Computed values

GGA-PBEsol run on L1₁-ordered PtCu, under 3 GPa finished: lowest optical-branch frequency at the BZ center (negative for an imaginary mode) = 117.7 cm-1
MS2 run on Al2ScZn in F-43m (remark: doubtful) finished: average Fermi velocity = 6.426 10⁵ m/s
SevenNet-l3i5 (machine-learned potential) run on Ti3C2Ge in P63/mmc, No. 194, (0001)-plane biaxial strain: +1.6% finished: E_strain = 6.862 meV atom⁻¹, average in-plane stress (tensile positive) = 5.350 GPa
r²SCAN run on In2NSb in R3m, No. 160 finished: calculated density = 6.771 g/cc, average nearest-neighbor distance = 2.493 Å, lattice parameter along the a axis = 3.458 Å, c-axis length = 51.92 Å, mean distance between the nitrogen site and the 4 closest atoms = 2.152 Å
r²SCAN run on Ba4GeP in P4/mmm, No. 123, shear strain of +3.6% between the [110] and [001] directions finished: average nearest-neighbor distance = 3.356 Å, minimum distance from P to its nearest neighbors = 3.346 Å, longest P bond length in the first coordination shell = 3.397 Å
r²SCAN run on Pb3SnO6 in R-3, No. 148 finished: conduction-band effective mass = 2.39 m₀
HSE06+BSE run on Na4H2O2BrCl in Pm, No. 6, -3% [010] uniaxial strain, lateral dimensions fixed finished: Eb^exc of the direct-exciton ground state = 0.775 eV, spectral position of the lowest-energy bright exciton = 4.014 eV, refractive index n at 589 nm with electron-hole interaction = 1.772
HSE run on B2 CoFe in Pm-3m, +2.4% biaxial strain in the (110) plane, other dimensions held finished: magnetic moment per atom = 2.50 μ_B/atom [experiment: unstrained CoFe (Pm-3m): saturation moment per atom = 2.42 μB (ordered alloy)]
r²SCAN run on Cd3HgSb4AsP3 in Cm, No. 8 finished: formation enthalpy = 0.15 eV per atom
MS0 run on CsBrF2 in R-3m, No. 166 finished: V/N = 24.4 Å3/atom
DFT-LDA run on Cu2CdVS2Se2 in Fmm2, No. 42 finished: magnetic moment per atom = 0.12 μ_B/atom
r²SCAN run on WTlOI4 in C2/m, No. 12 finished: DOS near EF (about ±0.4 eV) = 0.443 states/eV per atom